Simulation summary

CuNi (I41/amd) / MS1 / density of states N(E) averaged over approximately EF ± 0.2 eV: 1.347 states/eV per atom / average Fermi velocity: 1.752 10⁵ m/s
CdCu4Ca (F-43m) / PBEsol+D3(BJ) / density of states N(E) averaged over approximately EF ± 0.2 eV: 0.584 states/eV per atom